non-crystalline Ga-Zn oxide of metal composition Ga:Zn = 5:1, Ga atom (neighbours O at 1.86, 1.89 and 1.95 Å; nearest metal Ga at 3.07 Å; 1.87 Å from the defect) with the most spin in its sphere at an O vacancy (charge +1; the missing O was bonded to 3 Ga; nearest metals Ga at 1.9 Å, Ga at 2.1 Å, Ga at 2.9 Å, Ga at 3.0 Å and Zn at 3.5 Å) by LAK on r2SCAN geometries (remark: not checked against measurements; a learned potential made the glass; the isotropic part lacks core polarization; this form is never the stable one in HSE06) -> isotropic hyperfine parameter for ⁶⁹Ga 2685 MHz, ⁶⁹Ga principal HFCC (smallest in magnitude) 2612 MHz, ⁶⁹Ga hyperfine tensor eigenvalue of second-largest magnitude 2614 MHz, ⁶⁹Ga HFC tensor principal value of greatest magnitude 2827 MHz